Simulation summary

transition-state theory on RPBE with r²SCAN+rVV10's prefactor run on lone Cu adatom on an Zr-doped Cu(100) surface (1/4 of top-layer sites substituted) (remark: not checked against measurements; a lower route may have been missed; the adatom is metastable, as it's lower once it enters or rearranges the surface; the adatom is partly embedded, or the surface buckles under it; the added element's arrangement is assumed) finished: adatom hop rate per path along the easy diffusion direction at 25 °C = 740 s⁻¹, adatom hop rate per path along the easy diffusion direction at 100 °C = 75000 s⁻¹, adatom hop rate per path along the easy diffusion direction at 250 °C = 1.4e+07 s⁻¹
transition-state theory on r²SCAN+rVV10 run on single Co adatom on Ta(110) with 0.25 ML Mo substituted into the top layer (remark: not checked against measurements; functionals disagree on its spin; the added element's arrangement is assumed) finished: adatom hop rate per path along the easy diffusion direction at 25 °C = 62 s⁻¹, adatom hop rate per path along the easy diffusion direction at 100 °C = 8500 s⁻¹, adatom hop rate per path along the easy diffusion direction at 250 °C = 2.4e+06 s⁻¹, adatom hop rate per path along the easy diffusion direction at 400 °C = 5.3e+07 s⁻¹
transition-state theory on RPBE with r²SCAN+rVV10's prefactor run on isolated Cr adatom on Au(100) (remark: the same calculation in r2SCAN+rVV10 missed its lab check on barriers) finished: adatom hop rate per path along the easy diffusion direction at 25 °C = 31 s⁻¹, adatom hop rate per path along the easy diffusion direction at 100 °C = 5300 s⁻¹, adatom hop rate per path along the easy diffusion direction at 250 °C = 1.9e+06 s⁻¹, adatom hop rate per path along the easy diffusion direction at 400 °C = 4.8e+07 s⁻¹
transition-state theory on r²SCAN+rVV10 run on a single Zn adatom on monolayer WS2 (remark: this method missed its lab check on barriers; only a scale, as the barrier is under 3 kT) finished: adatom hop rate per path along the easy diffusion direction at 25 °C = 3.4e+11 s⁻¹, adatom hop rate per path along the easy diffusion direction at 100 °C = 3.9e+11 s⁻¹, adatom hop rate per path along the easy diffusion direction at 250 °C = 4.4e+11 s⁻¹, adatom hop rate per path along the easy diffusion direction at 400 °C = 4.8e+11 s⁻¹